First-principles data

compound & space group & system & method & result \\
\hline
In6P5As & C222 & +3% biaxial strain in the (001) plane & DFT (PBEsol) & maximum first-shell bond length around indium 2.635 Å; out-of-plane strain normal to (001) -3.470 % \\
BaPb & Cmcm & - & WC & density of states within about 0.2 eV of the Fermi energy 0.424 states/eV per atom \\
CLaOY & #160 & - & MACE-MPA-0 (machine-learned potential) & elastic tensor component C$_{44}$ 70.19 GPa; isotropic Poisson ratio (VRH) 0.274; isotropic aggregate V$_{P}$ 5.991 km/s; speed of sound (shear waves, polycrystal) 3.341 km/s; θ$_{D}$^el 429.5 K \\
ordered Mg$_{0.5}$Cd$_{0.5}$S & #160 & - & RPBE & hole eff. mass (directional harmonic avg.) 0.500 mₑ \\